Simulation summary

Q: What does r2SCAN+rVV10 give for Cu2 Hg1 Se2 Si1 Te2 [Fmm2, #42]?
A: The occupied Te 5s band center relative to the valence band maximum is -11.81 eV, the 5p orbital population per Te atom (occupied states) is 4.5, the occupied Te 5p band center relative to the valence band maximum is -3.31 eV, the 4p orbital population per Se atom (occupied states) is 4.7 and the occupied Se 4p band center relative to the valence band maximum is -3.78 eV.

Task: estimate the r2SCAN+rVV10 result for the potassium gadolinium chloride KGdCl4 [P-1, #2].
Answer: occupied Cl 3p band center relative to the valence band maximum -1.23 eV

Task: estimate the r2SCAN+U+rVV10 result for KPbCoCl5 [C2/c].
Answer: occupied Co 3d band center relative to the valence band maximum -3.25 eV, 3p orbital population per Cl atom (occupied states) 5.6 and occupied Cl 3p band center relative to the valence band maximum -2.05 eV

Q: What does r2SCAN meta-GGA give for the potassium rhodium neptunium sulfide K2Rh2NpS6 [C2/m, #12]?
A: The occupied Np 5f band center relative to the valence band maximum is -0.66 eV, the 3p orbital population per S atom (occupied states) is 4.5 and the occupied S 3p band center relative to the valence band maximum is -3.09 eV.